Calculations on LiNaO2 (space group P4/mmm) with PBEsol (remark: doubtful: the cell is unstable against strain in DFT) yield an elastic stiffness constant C11 of 63.47 GPa, an elastic stiffness constant C12 of 90.90 GPa, an elastic stiffness constant C13 of 22.48 GPa, an elastic stiffness constant C33 of 132.9 GPa and an elastic stiffness constant C44 of -17.70 GPa.